vdW-DF gives full-Heusler NbFe₂Al (Fm3̄m, cubic) (+2% biaxial strain parallel to (110)) (remark: doubtful: the gap is so narrow that the bands may be crossed or inverted) a calculated band gap of 0.05 eV.

DFT (r2SCAN) predicts that Mg6TiO8 (Fm-3m) (+1.5% uniaxial strain along [001]) has an energy relative to the unstrained cell of 1.422 meV/atom and a uniaxial stress, positive in tension of 2.986 GPa.

PBEsol+SOC predicts that BaLaTi₂O₅ (P4/mmm, tetragonal) has a density of states within about 0.2 eV of the Fermi level of 0.376 states/eV per atom.

DFT (r2SCAN) gives Mg₂AgAlS₄ (I4̄2m, tetragonal) an elastic constant C33 of 77.09 GPa, an elastic constant C44 of 30.27 GPa, a Poisson's ratio (Hill average) of 0.351, a longitudinal speed of sound in a polycrystal of 5.624 km/s, a transverse speed of sound in a polycrystal of 2.692 km/s and an elastic Debye temperature of 322.3 K.

DFT (r2SCAN) predicts that NiPt₃ (Pmmm, orthorhombic) (in the NiCu₃ lattice) has a density of states within about 0.2 eV of the Fermi level of 1.282 states/eV per atom.

GFN1-xTB (tight binding) gives Pb₃HgSe₂Te₂ (R3̄m, rhombohedral) a volume of 27.2 Å³ per atom.

DFT-LDA predicts that Ge₂SSe₂Te (P3m1, trigonal) has a formation energy of -0.14 eV per atom.

DFT (r2SCAN) predicts that Y₂SeS₂ (C2/m, monoclinic) has an electron effective mass of 0.44 electron masses.

hybrid DFT (HSE06) predicts that Ti6ZnSi (Pm-3) (remark: without LO-TO splitting) has a highest zone-center phonon of 375 cm⁻¹.

DFT-LDA predicts that Ta6MoRh (Cmmm) has a density of states within about 0.2 eV of the Fermi level of 0.624 states/eV per atom.

PET-OMat-S (machine-learned potential) gives Ba₃Sr₃P₃ICl₂ (Cm, monoclinic) (-1.2% biaxial strain parallel to (001)) a volume of 34.7 Å³ per atom.

DFT (PBEsol) predicts that ZrSi2C3 (Imm2) (-3.6% biaxial strain in the (100) plane, other dimensions held) (remark: doubtful: the gap is so narrow that the bands may be crossed or inverted) has a calculated smallest direct gap of 0.050 eV.